DFT results

4H-SiC, vanadium on the Si site paired with a Si-site vacancy, hk configuration on Si sites, total magnetic moment 2 μ_B for q = -1 and 1 μ_B for q = -2 by HISS (remark: the spin is unsure; a lower electronic state was found; such barriers missed their lab check, and real ones can be far lower) -> ΔE_b for e⁻ capture (Marcus), initial charge state -1 0.18 eV
α-Al2O3 (R-3c), Ga on Al's site next to a vacancy of O, net spin 1 μB at charge +1 and 0 μB at charge 0 by HISS (remark: one charge is never the lowest (negative U); such barriers missed their lab check, and real ones can be far lower) -> ΔE_b for e⁻ capture (Marcus), initial charge state +1 1.63 eV, height of the crossing point above the initial-state minimum in the configuration coordinate diagram, hole capture at q = 0 0.69 eV, Marcus barrier height for hole trapping at the defect with charge 0 0.49 eV
bixbyite In2O3 (Ia-3), interstitial F, net spin 1 μB at charge 0 and 0 μB at charge -1 by DFT-HSE06 (remark: one vibration describes it poorly; from an extrapolated curve; such barriers missed their lab check, and real ones can be far lower) -> ΔE_b for e⁻ capture (Marcus), initial charge state 0 0.00 eV
monoclinic HfO2 (#14), Ba–vacancy defect pair (Ba(Hf)–V(O)), O site type: 3 × Hf at mean 2.08 Å, spin polarization 0 μB at q = 0 and 1 μB at q = -1 by DFT-r2SCAN (remark: from an extrapolated curve; such barriers missed their lab check, and real ones can be far lower) -> ΔE_b for e⁻ capture (Marcus), initial charge state 0 0.06 eV